DFT results

Crystal & Functional & Remark & Dissociation energy at 0 K [eV] \\
\hline
reaction MgI(OH)⁺(g) → MgI⁺(g) + OH(g) & ωB97M-V//ωB97X-D3(BJ) & not checked against measurements & 2.55 \\
gas-phase Br-loss channel [SnH3Br]⁺ → [SnH3]⁺ + Br & ωB97M-V//ωB97X-D3(BJ) & not checked against measurements & 0.93 \\